Computed values

Task: estimate the r²SCAN result for an O atom (bonded to 1 In, 1 Ga and 1 Zn; 3.84 Å from the defect) at interstitial H (charge +1; as a hydroxyl; nearest metals Ga at 2.4 Å, Ga at 2.5 Å, In at 2.6 Å, Ga at 2.7 Å and In at 3.0 Å) in non-crystalline In–Ga–Zn oxide with [In]:[Ga]:[Zn] = 1:2:1 (remark: not checked against measurements; a learned potential made the glass; without the cell's charged background, about 0.2 eV higher per unit of positive charge; with the core hole its sign may differ).
Answer: initial-state contribution to the O 1s binding energy shift from the average over O atoms in the defect-free film -0.03 eV and defect-induced initial-state shift in the O 1s binding energy of the same atom -0.01 eV